* NbTaSe (space group Imma): r2SCAN+D3(BJ) ΔHf -0.6 eV atom⁻¹
* Li14P2N6O3 (space group P-3), -2.4% biaxial strain parallel to (0001): PET-OMat-S (machine-learned potential) strain energy per atom 6.390 meV per atom, average in-plane stress (tensile positive) -4.840 GPa
* PbZr2La (space group Cmcm): MACE-MPA-0 (machine-learned potential) bulk modulus 62 GPa
* AgScMg2 (space group I4/mmm): r2SCAN crystallographic density Dx 4.054 g/cm³, average nearest-neighbor distance 2.944 Å, a-axis lattice constant 4.911 Å, c 13.69 Å, avg. NN distance at the Ag site (8 neighbors) 2.910 Å
* Ba4SbO6 (space group R-3c): MS-PBEl DOS near EF (about ±0.4 eV) 0.220 states/eV per atom
* Pb5SrTe6 (space group C2/m), -1.5% biaxial strain parallel to (001): HSE06 calculated minimum vertical band gap 1.496 eV, strain energy per atom 2.921 meV per atom, average in-plane stress (tensile positive) -0.886 GPa
* Al4PtIr3 (space group P2/m): PET-MAD-S 1.6 (machine-learned potential) ΔHf -0.9 eV atom⁻¹
* PbFBr, sheet, lattice fixed to that of PbFI: HSE03 calculated band-gap energy 3.8 eV